Computed values

When FeCo4NiPd2 in #8 is calculated with DFT-PBEsol, the net magnetic moment μ is 1.35 Bohr magnetons per atom.
We ran HSE12 on Pd substituting for Pt (next to 8 Pt and 4 Y) in YMnPt6 in P4/mmm (1 in 24) and found that its electronic density of states near the Fermi level (within about 0.4 eV) is 0.400 states/eV per atom, its near-EF spin polarization is -9.72 %, its net magnetic moment of the simulation cell (spin only) is 24.16 μB and its maximum spin magnetic moment on a single atom is 4.447 μB.
When Cs2AgCuBr6 in #139 is calculated with PBEsol+SOC, the calculated largest gap near EF is 1.877 eV and the calculated E_gap (HOMO-LUMO) is 0.114 eV.
We ran DFT-r2SCAN on Zn at the Al position (Zn_Al) (10-fold site) in Nb2Al3 in #43 (1 in 18) and found that its electronic density of states near the Fermi level (within about 0.4 eV) is 0.487 states/eV per atom.